formula & space group & case & functional & remark & minimum Mo–O interatomic distance in charge state +6 [angstrom] & minimum Mo–O interatomic distance in charge state +5 [angstrom] & minimum Mo–O interatomic distance in charge state +4 [angstrom] \\
\hline
rhombohedral lanthanum aluminate & R$\bar{3}$c, no. 167 & Mo interstitial & HSE & the guest may have taken a host atom's site & 1.79 & 1.88 & 1.93 \\